| formula | symmetry | method | remark | result |
|---|---|---|---|---|
| AgRuNb2 | P4/mmm | DFT-LDA | without LO-TO splitting | highest Γ-point phonon frequency 257 cm^-1 |
| SnB2TiO6 | R-3 | HLE17 | - | calculated band gap Eg 1.95 eV |
| Cr6N | P-31m | r2SCAN+rVV10 | - | E_form 0.22 eV per atom |
| SrCaNI | P63mc | HSE06 hybrid DFT | - | calculated band gap Eg 3.09 eV |
| YCuSnS3 | P21/m | SevenNet-l3i5 (machine-learned potential) | - | Hill shear modulus 17.84 GPa; Young's modulus (Voigt–Reuss–Hill average) 46.43 GPa; Hill-averaged Poisson ratio 0.302; longitudinal acoustic velocity (polycrystalline average) 3.689 km/s; vt (polycrystal) 1.966 km/s; Debye temperature from elastic constants 233.2 K |
| SnGa | P-6m2 | rMS-RPBEl | doubtful | mean carrier speed at the Fermi energy 13.17 10⁵ m/s |
| ordered Mg0.25Hg0.75Te | P3m1 | r2SCAN meta-GGA | doubtful: the gap is so narrow that the bands may be crossed or inverted | calculated smallest valence-to-conduction band gap at the same k-point 0.088 eV |
| Mg2SSe | P3m1 | DFT-LDA | - | total energy with respect to the R-3m structure 59.58 meV per atom |